| formula | system | theory | remark | O 1s binding energy shift without final-state effects, relative to the O average in the defect-free film [eV] | initial-state contribution to the O 1s binding energy shift, referenced to the same atom with no defect present [eV] |
|---|---|---|---|---|---|
| amorphous In-Zn oxide (In:Zn = 1:1) | O atom (bonded to 2 In and 2 Zn; to 2 In and 1 Zn without the defect; 3.44 Å from the defect) at an O vacancy with one H 4.2 Å away (charge +1; as H on metal; the missing O was bonded to 3 In and 1 Zn; the metals nearest to the vacant site are In at 2.0 Å, In at 2.3 Å, In at 2.5 Å, Zn at 2.6 Å and Zn at 2.6 Å) | DFT-r2SCAN | not checked against measurements; a learned potential made the glass; without the cell's charged background, about 0.2 eV higher per unit of positive charge; with the core hole its sign may differ | 0.02 | 0.42 |
| amorphous Ga-Zn oxide (Ga:Zn = 1:1) | O atom (bonded to 2 Ga and 2 Zn; 2.81 Å from the defect) at interstitial H (charge +1; as a hydroxyl; nearest metals Zn at 2.3 Å, Zn at 2.3 Å, Ga at 2.4 Å, Zn at 2.5 Å and Ga at 3.0 Å) | DFT-r2SCAN | not checked against measurements; a learned potential made the glass; without the cell's charged background, about 0.2 eV higher per unit of positive charge; with the core hole its sign may differ | 0.79 | 0.09 |
| amorphous InGaZnO4 quenched at 270 K/ps | O atom (bonded to 2 In and 1 Ga; 3.28 Å from the defect) at an O vacancy with one H 4.0 Å away (charge -1; as H on metal; the missing O was bonded to 2 In and 1 Ga; the metals nearest to the vacant site are Zn at 1.7 Å, In at 2.0 Å, In at 2.5 Å, Zn at 3.0 Å and Ga at 3.5 Å) | DFT-r2SCAN | not checked against measurements; a learned potential made the glass; it may ionize in a larger cell; metals trap two of the electrons, and in HSE06 such forms are almost never as stable as charge +1; without the cell's charged background, about 0.2 eV higher per unit of positive charge; with the core hole its sign may differ | 0.13 | 0.06 |
| amorphous InZnO_x (In/Zn = 2/1) | O atom (bonded to 2 In and 2 Zn; 3.15 Å from the defect) at interstitial H (charge -1; as H on metal; nearest metals In at 1.8 Å, In at 1.9 Å, Zn at 2.6 Å, In at 3.2 Å and Zn at 3.5 Å) | DFT-r2SCAN | not checked against measurements; a learned potential made the glass; usually not the lowest form at this charge; without the cell's charged background, about 0.2 eV higher per unit of positive charge; with the core hole its sign may differ | 0.06 | -0.13 |